DFT results

compound & system & functional & remark & initial-state shift in Ge 2p core-electron binding energy (ΔCEBE) from its perfect-crystal value, for a single atom 2.5 Å from the defect center [eV] & initial-state Ge 2p core-level binding-energy shift relative to the perfect crystal, averaged over 2 atoms 2.6 Å from the defect center [eV] & initial-state Ge 2p core-level binding-energy shift relative to the perfect crystal, averaged over 3 atoms 3.0 Å from the defect center [eV] & initial-state Ge 2p core-level binding-energy shift relative to the perfect crystal, averaged over 4 atoms 4.0 Å from the defect center [eV] & initial-state Ge 2p core-level binding-energy shift relative to the perfect crystal, averaged over 2 atoms 4.1 Å from the defect center [eV] & initial-state Ge 2p core-level binding-energy shift relative to the perfect crystal, averaged over 3 atoms 4.9 Å from the defect center [eV] \\
\hline
diamond-cubic germanium & phosphorus at a substitutional site next to a lattice vacancy, expt. lattice, Q = -3 & DFT-r2SCAN & such values missed their lab check; one k-point can split like atoms by about 0.3 eV & -0.99 & -1.12 & -0.26 & -0.71 & -0.74 & -0.74 \\